Formula  Case  Theory  Remark  Ground-state q_Bader(Hf) [e]  Bader charge on core-ionised Hf, counting the hole's positive charge [e]  max–min spread in initial-state Hf 4f7/2 chemical shifts among like atoms [eV]
hydroxylated m-HfO₂(1̄11) with terminal and bridging OH coverages of 2.3 and 2.3 nm⁻²  surface Hf atom (bonded to 6 O, and to Cl of the adsorbate; 1.6 Å below the adsorbate-free surface's top heavy atom; one of 2 alike) beside intact adsorbed HfCl4, coverage 0.76 per nm²  r2SCAN on r2SCAN+rVV10 geometries  partly dissociated, with a bond stretched by over 18%; at best metastable, as a reacted form is lower; a bond of the surface opens  2.64  2.77  0.25